## Mg2SiO4 [Fddd]
DFT (r2SCAN) results
total magnetic moment per atom: 0.0 Bohr magnetons per atom

## IrZn2Sb [P2_1/c]
r²SCAN+rVV10 results
formation energy from the elements: -0.2 eV/atom

## Ca3N2 [R32]
DFT (r2SCAN) results
D_calc: 2.71 g cm⁻³
energy relative to the most stable decomposition products: 207 meV/atom
atomisation energy per atom: 3.91 eV/atom
experiment: Ca3N2 (α, Ia-3): density = 2.67 g/cm³ (X-ray)

## Y3Fe4B4H2 [I4/mmm]
DFT (r2SCAN) results
total magnetic moment per atom: 0.0 Bohr magnetons per atom

## ScGaO [P-3]
DFT (r2SCAN) results
D_calc: 5.12 g cm⁻³
energy relative to the most stable decomposition products: 83 meV/atom
atomisation energy per atom: 5.52 eV/atom
N(E_F): 0.13 per eV per atom

## strontium thiogallate [Ama2]
DFT (r2SCAN) results
formation energy from the elements: -1.4 eV/atom

## TaSiO4 [C2]
DFT (r2SCAN) results
D_calc: 5.52 g cm⁻³
energy relative to the most stable decomposition products: 104 meV/atom
atomisation energy per atom: 6.86 eV/atom
N(E_F): 0.11 per eV per atom

## La2BeAlGeSi [P6_3mc], (10-14) slab
DFT (r2SCAN) results
surface energy σ: 1.1 J/m²

## Ni3GeS5 [Pbca]
r²SCAN+rVV10 results
formation energy from the elements: -0.5 eV/atom

## BiNi2AlO6 [R3]
r²SCAN+U+rVV10 results
calculated band gap: 1.0 eV

## Sc7Zr2S11 [P-1]
r²SCAN+rVV10 results
total magnetic moment per atom: 0.0 Bohr magnetons per atom

## Ca2NbVO6 [P21/c]
r²SCAN+U results
total magnetic moment per atom: 0.0 Bohr magnetons per atom